## Y$_2$W in I4/mmm
HSE06 results
volume: 26.5 Å³/atom

## Li3NbO4 in I4/mmm
HSE06 results
formation energy: -2.49 eV/atom

## CoPd$_2$Zn in P4mm
r²SCAN results
volume: 13.5 Å³/atom

## Na2AuCoO4 in Pm
vdW-DF-C09 results
magnetic moment: 0.00 μB/atom

## CoAg2Cu3 in P3m1
PBEsol results
density of states within about 0.2 eV of the Fermi level: 0.557 states/eV per atom
largest spin moment on one atom: 1.684 μB

## ZrTaNbMoS$_8$ in Cm
r2SCAN+D3(BJ) results
lattice constant a: 25.09 Å
lattice constant b: 3.346 Å
lattice constant c: 5.806 Å
density: 5.024 g/cm³
mean distance to the nearest neighbour: 2.459 Å
β of the conventional cell: 103.3 °

## Ag$_2$ZnGa$_2$S$_5$ in Cm, (001) in-plane biaxial strain of -1.5%
r2SCANh results
calculated band gap: 1.68 eV

## RaIrNiSe$_6$ in P$\bar{6}$m2
HSE06 results
remark: doubtful: it includes the strain energy of another functional's geometry
formation energy: -0.46 eV/atom